{"compound": "SrMgNiF₆", "space_group": "P3̄1c", "system": "300 K", "method": "r2SCAN+U", "frequency at which the normalised accumulated lattice thermal conductivity for 100 nm crystallites reaches 50% [cm^-1]": 66, "frequency at which the normalised accumulated lattice thermal conductivity for 100 nm crystallites reaches 90% [cm^-1]": 170}
{"compound": "AuAlCr₄S₈", "space_group": "F4̄3m", "system": "600 K", "method": "DFT-r2SCAN", "frequency at which the normalised accumulated lattice thermal conductivity for 100 nm crystallites reaches 50% [cm^-1]": 108, "frequency at which the normalised accumulated lattice thermal conductivity for 100 nm crystallites reaches 90% [cm^-1]": 228}
{"compound": "RbGaPH", "space_group": "P3m1", "system": "at 300 K", "method": "DFT-r2SCAN", "frequency at which the normalised accumulated lattice thermal conductivity for 100 nm crystallites reaches 50% [cm^-1]": 56, "frequency at which the normalised accumulated lattice thermal conductivity for 100 nm crystallites reaches 90% [cm^-1]": 140}
{"compound": "Mo₂Si₄O₇(PO₄)₄", "space_group": "P1̄", "system": "300 K", "method": "r2SCAN+U", "frequency at which the normalised accumulated lattice thermal conductivity for 100 nm crystallites reaches 50% [cm^-1]": 105, "frequency at which the normalised accumulated lattice thermal conductivity for 100 nm crystallites reaches 90% [cm^-1]": 397}
{"compound": "ZrCuSiAs-type LaMnAsO", "space_group": "P4/nmm", "system": "300 K", "method": "DFT-r2SCAN", "frequency at which the normalised accumulated lattice thermal conductivity for 100 nm crystallites reaches 50% [cm^-1]": 81, "frequency at which the normalised accumulated lattice thermal conductivity for 100 nm crystallites reaches 90% [cm^-1]": 320}
{"compound": "Sr₄AsPBr₂", "space_group": "P2/m", "system": "600 K", "method": "r2SCAN+rVV10", "frequency at which the normalised accumulated lattice thermal conductivity for 100 nm crystallites reaches 50% [cm^-1]": 53, "frequency at which the normalised accumulated lattice thermal conductivity for 100 nm crystallites reaches 90% [cm^-1]": 139}
{"compound": "Cs2SiS3", "space_group": "C2/m", "system": "at 300 K", "method": "r2SCAN+rVV10", "frequency at which the normalised accumulated lattice thermal conductivity for 100 nm crystallites reaches 50% [cm^-1]": 30, "frequency at which the normalised accumulated lattice thermal conductivity for 100 nm crystallites reaches 90% [cm^-1]": 101}
{"compound": "RbBa₂BiO₅", "space_group": "Immm", "system": "300 K", "method": "DFT-r2SCAN", "frequency at which the normalised accumulated lattice thermal conductivity for 100 nm crystallites reaches 50% [cm^-1]": 76, "frequency at which the normalised accumulated lattice thermal conductivity for 100 nm crystallites reaches 90% [cm^-1]": 341}
{"compound": "BaGaPO", "space_group": "P3m1", "system": "300 K", "method": "DFT-r2SCAN", "frequency at which the normalised accumulated lattice thermal conductivity for 100 nm crystallites reaches 50% [cm^-1]": 67, "frequency at which the normalised accumulated lattice thermal conductivity for 100 nm crystallites reaches 90% [cm^-1]": 164}
{"compound": "wurtzite CoO", "system": "300 K", "method": "r2SCAN+U", "frequency at which the normalised accumulated lattice thermal conductivity for 100 nm crystallites reaches 50% [cm^-1]": 113, "frequency at which the normalised accumulated lattice thermal conductivity for 100 nm crystallites reaches 90% [cm^-1]": 186}
{"compound": "Ba2ScSbO6", "space_group": "Fm-3m", "system": "at 600 K", "method": "DFT-r2SCAN", "frequency at which the normalised accumulated lattice thermal conductivity for 100 nm crystallites reaches 50% [cm^-1]": 90, "frequency at which the normalised accumulated lattice thermal conductivity for 100 nm crystallites reaches 90% [cm^-1]": 310}
{"compound": "Mg3In2S6", "space_group": "R3", "system": "at 600 K", "method": "r2SCAN+rVV10", "frequency at which the normalised accumulated lattice thermal conductivity for 100 nm crystallites reaches 50% [cm^-1]": 45, "frequency at which the normalised accumulated lattice thermal conductivity for 100 nm crystallites reaches 90% [cm^-1]": 154}
{"compound": "Ba3LaScS6", "space_group": "R-3c", "system": "at 600 K", "method": "r2SCAN+rVV10", "frequency at which the normalised accumulated lattice thermal conductivity for 100 nm crystallites reaches 50% [cm^-1]": 45, "frequency at which the normalised accumulated lattice thermal conductivity for 100 nm crystallites reaches 90% [cm^-1]": 154}
{"compound": "BaMn₂As₂", "space_group": "I4/mmm", "system": "300 K", "method": "DFT-r2SCAN", "frequency at which the normalised accumulated lattice thermal conductivity for 100 nm crystallites reaches 50% [cm^-1]": 68, "frequency at which the normalised accumulated lattice thermal conductivity for 100 nm crystallites reaches 90% [cm^-1]": 184}
{"compound": "Ba₂MnHfO₆", "space_group": "Fm3̄m", "system": "300 K", "method": "r2SCAN+U", "frequency at which the normalised accumulated lattice thermal conductivity for 100 nm crystallites reaches 50% [cm^-1]": 92, "frequency at which the normalised accumulated lattice thermal conductivity for 100 nm crystallites reaches 90% [cm^-1]": 321}
{"compound": "In₂SiO₅", "space_group": "Pnnm", "system": "300 K", "method": "DFT-r2SCAN", "frequency at which the normalised accumulated lattice thermal conductivity for 100 nm crystallites reaches 50% [cm^-1]": 68, "frequency at which the normalised accumulated lattice thermal conductivity for 100 nm crystallites reaches 90% [cm^-1]": 174}